Simulation summary

HSE06-D3(BJ)//r2SCAN+rVV10 with a ωB97M-V cluster correction gives the reaction Si2Cl6(g) → Si2Cl5* + Cl* (dissociative adsorption) at the two atoms of one dimer (bare Si and bare Si) on Si(001) 2x1 (rest of the surface covered with Cl) (2.36 nm² cell) (remark: r2SCAN+rVV10 missed its lab check on barriers) a barrier height ΔE‡ referenced to the adsorbed reactant state of 0.68 eV, an energy of the transition state with respect to the infinitely separated reactants of -0.13 eV, an activation barrier for the reverse reaction of 2.19 eV and an overall energy barrier (largest rise from any state to a subsequent one) of 0.68 eV.

ωB97M-V//r2SCAN+rVV10 predicts that the reaction O-Co(iPr-amd)* + H2 → O-CoH* + HiPr-amd (co-reactant's ligand exchange; following O-H* + Co(iPr-amd)2 → O-Co(iPr-amd)* + HiPr-amd; the grafted Co is bonded to one O and one OH of the surface; iPr-amd = N,N'-diisopropylacetamidinato) on hydroxylated α-cristobalite SiO2(101) with 4.9 single silanols per nm² (1.63 nm² cell) (remark: r2SCAN+rVV10 missed its lab check on barriers; the reference surface isn't in its lowest form; the reference surface relaxed to a lower form) has a forward reaction barrier from the adsorbed state of 0.70 eV, a TS energy vs. separated reactants of 0.62 eV, an Ea,rev (from adsorbed products) of 0.80 eV and an overall activation energy, largest rise from any state to a later one, with desorption included of 1.81 eV.

HSE06-D3(BJ)//r2SCAN+rVV10 gives the etch step COF2(g) → COF (on 1 Ni and 1 O) + F (on 2 Ni), with the surface's Ni-O parted (COF2 breaking its C-F bond) on bare NiO(100) (1.38 nm² cell) (remark: not checked against measurements; a higher saddle may lie on the way; a lower path may exist; no Hubbard U; the path starts from an adduct; the saddle covers only a later part of the step; the saddle covers only part of the step; the saddle may be that of another motion) an intrinsic barrier from the adsorbed state of 0.69 eV, an ETS relative to the separated reactants of -0.27 eV and an activation energy of the reverse reaction of 0.04 eV.

r2SCAN+rVV10 predicts that the reaction O-H* + HfCl4 → O-HfCl3* + HCl (first ligand exchange) on hydroxylated monoclinic HfO2(-111), with 2.3 terminal OH and 2.3 bridging OH per nm² (1.31 nm² cell) (remark: this method missed its lab check on barriers; other bonds change too) has a forward reaction barrier from the adsorbed state of 1.09 eV.